YPdAl4Ge2 (R-3m) / DFT-r2SCAN / electrical resistivity along the a axis at 300 K 15 μΩ·cm / ρc(300 K) 40 μΩ·cm
CsAgF3 (I4/mcm) / PBEsol+U / vibrational frequency with the highest IR intensity 426 cm-1 / maximum IR mode intensity 358 km/mol / infrared intensity sum 1037 km/mol / frequency of the highest polar LO mode 459 cm-1
Hf7ZrO16 (P1) / DFT-r2SCAN / vibrational contribution to the free energy at 50 K 68 meV/atom / vibrational contribution to the free energy at 100 K 67 meV/atom / vibrational contribution to the free energy at 200 K 59 meV/atom / vibrational contribution to the free energy at 298 K 43 meV/atom / vibrational contribution to the free energy at 600 K -40 meV/atom / vibrational contribution to the free energy at 1000 K -206 meV/atom
MgP3O9 (Cc) / r2SCAN and HSE06 (remark: signs depend on the cell's orientation) / piezoelectric charge coefficient d31 -2.3 pC/N / piezoelectric charge coefficient d32 -7.6 pC/N / piezoelectric charge coefficient d33 3.1 pC/N / piezoelectric charge coefficient d35 3.0 pC/N
Sr2CaAlO4F (Fmmm), at 300 K / DFT-r2SCAN / heat-carrier mean free path (median) 7.3 nm / median group velocity of heat-carrying phonons 3.0 km s⁻¹ / median phonon scattering time for heat-carrying modes 2.3 ps
chalcopyrite BeSiAs2 (I-42d) / DFT-HSE06 / clamped-ion dielectric permittivity ε(∞) 9.31 / refractive index (RI) 3.05 / birefringence δ 0.014 / reflectivity below the band gap 0.256 / electronic part of the polarisability (αel) 13.3 Å³ per formula unit
Dion–Jacobson layered perovskite CsLaNb2O7, p-type transport / r2SCAN with spin–orbit coupling / Seebeck coefficient at 600 K and a carrier concentration of 1e+18 cm⁻³ 776 uV/K / Seebeck coefficient at 600 K and a carrier concentration of 1e+19 cm⁻³ 578 uV/K / Seebeck coefficient at 600 K and a carrier concentration of 1e+20 cm⁻³ 380 uV/K / Seebeck coefficient at 600 K and a carrier concentration of 1e+21 cm⁻³ 190 uV/K
NaBS2O8 (P2/c) / DFT-HSE06 / clamped-ion dielectric permittivity ε(∞) 2.18 / refractive index (RI) 1.48 / birefringence δ 0.064 / reflectivity below the band gap 0.037 / electronic part of the polarisability (αel) 10.3 Å³ per formula unit
MgCoSnO4 (Imma) / r2SCAN+U / vibrational contribution to the free energy at 50 K 68 meV/atom / vibrational contribution to the free energy at 100 K 67 meV/atom / vibrational contribution to the free energy at 200 K 59 meV/atom / vibrational contribution to the free energy at 298 K 45 meV/atom / vibrational contribution to the free energy at 600 K -35 meV/atom / vibrational contribution to the free energy at 1000 K -197 meV/atom
FePt3O8 (P63mc) / DFT-HSE06 / clamped-ion dielectric permittivity ε(∞) 21.5 / refractive index (RI) 4.64 / birefringence δ 2.959 / reflectivity below the band gap 0.417 / electronic part of the polarisability (αel) 29.3 Å³ per formula unit
BaMgB2O5 (P21/c), at T = 600 K / DFT-r2SCAN / upper cut-off frequency enclosing 50% of the integrated spectral thermal conductivity κ(ω) 49 cm-1 / upper cut-off frequency enclosing 90% of the integrated spectral thermal conductivity κ(ω) 274 cm-1
Zr(O2)(SO4) (Pnma) / DFT-r2SCAN (remark: has imaginary modes) / phonon ω_min (imaginary modes negative) -112 cm-1 / maximum phonon frequency 1281 cm-1